Calculated properties

Within diffusion Monte Carlo on cohesion (with LDA's fixed nodes), Be2BaN2 (space group No. 140) is found to have a cohesive energy by diffusion Monte Carlo of 4.81 eV per atom. Sc2Sr2B4O11 (space group No. 2) was studied in diffusion Monte Carlo on cohesion (with LDA's fixed nodes), where its cohesive energy by diffusion Monte Carlo equals 6.64 eV per atom. K2[B(OH)3](C4H2O4) (space group No. 19) was studied in diffusion Monte Carlo on cohesion (with LDA's fixed nodes), where its cohesive energy by diffusion Monte Carlo equals 4.91 eV per atom. Within diffusion Monte Carlo on cohesion (with LDA's fixed nodes), AlBeScC2 (space group No. 156) is found to have a cohesive energy by diffusion Monte Carlo of 5.67 eV per atom. Within diffusion Monte Carlo on cohesion (with LDA's fixed nodes), B5C36N5 (space group P1) is found to have a cohesive energy by diffusion Monte Carlo of 7.40 eV per atom. Within diffusion Monte Carlo on cohesion (with LDA's fixed nodes), Mg2AsBr (space group No. 122) is found to have a cohesive energy by diffusion Monte Carlo of 2.82 eV per atom. Within diffusion Monte Carlo on cohesion (with LDA's fixed nodes), rock-salt calcium monotelluride is found to have a cohesive energy by diffusion Monte Carlo of 4.05 eV per atom. Experimentally, it has a cohesive energy of 662 kJ/mol, or 3.43 eV per atom (heats of formation). Within diffusion Monte Carlo on cohesion (with LDA's fixed nodes), ordered Cs2Te0.25Se0.75 (space group No. 6) is found to have a cohesive energy by diffusion Monte Carlo of 2.70 eV per atom. Within diffusion Monte Carlo on cohesion (with LDA's fixed nodes), Be5CN2 (space group No. 166) is found to have a cohesive energy by diffusion Monte Carlo of 4.99 eV per atom. Within diffusion Monte Carlo on cohesion (with LDA's fixed nodes), BeB12N2 (space group No. 166) is found to have a cohesive energy by diffusion Monte Carlo of 6.19 eV per atom. Within diffusion Monte Carlo on cohesion (with LDA's fixed nodes), Be6MgC2N2 (space group No. 166) is found to have a cohesive energy by diffusion Monte Carlo of 4.93 eV per atom.